1. In<sub>2</sub>SnTe [#31]: PET-OMAD-S (machine-learned potential) (remark: without LO-TO splitting) highest zone-center phonon frequency 186 cm⁻¹
2. Zr<sub>5</sub>Zn<sub>4</sub>Al [#123]: hybrid DFT (HSE06) (remark: doubtful: it relaxed to a cell whose proportions differ from the given one's by over 8%; without LO-TO splitting) highest zone-center phonon frequency 291 cm⁻¹
3. Co<sub>6</sub>Zn<sub>3</sub>Al<sub>2</sub>Ga [#65]: DFT-PBEsol (remark: without LO-TO splitting) highest zone-center phonon frequency 372 cm⁻¹
4. CrPt<sub>5</sub> [#65]: MACE-MPA-0 (machine-learned potential) (remark: without LO-TO splitting) highest zone-center phonon frequency 195 cm⁻¹
5. Mg<sub>3</sub>Cu<sub>4</sub>Al [#139]: PET-MAD-S 1.6 (machine-learned potential) (remark: without LO-TO splitting) highest zone-center phonon frequency 318 cm⁻¹
6. K<sub>4</sub>LiCuAsBi [#8]: PET-OMAD-S (machine-learned potential) (remark: without LO-TO splitting) highest zone-center phonon frequency 439 cm⁻¹
7. YAgAl [#189]: hybrid DFT (HSE06) (remark: without LO-TO splitting) highest zone-center phonon frequency 257 cm⁻¹
8. Sn<sub>3</sub>Pb<sub>4</sub>Si<sub>3</sub> [#44]: PET-OMAD-S (machine-learned potential) (remark: without LO-TO splitting) highest zone-center phonon frequency 306 cm⁻¹
9. LaRu2Zn2C [P4/mmm]: DFT-PBEsol (remark: without LO-TO splitting) highest zone-center phonon frequency 493 cm⁻¹
10. ScPdSn2 [P4/nmm]: DFT (r2SCAN) (remark: without LO-TO splitting) highest zone-center phonon frequency 207 cm⁻¹
11. TaAu<sub>2</sub> [#65]: SevenNet-0 (machine-learned potential) (remark: without LO-TO splitting) highest zone-center phonon frequency 147 cm⁻¹
12. Pb<sub>3</sub>Sc<sub>2</sub>Cr<sub>2</sub>As<sub>2</sub>O<sub>5</sub> [#139]: SevenNet-l3i5 (machine-learned potential) (remark: without LO-TO splitting) highest zone-center phonon frequency 664 cm⁻¹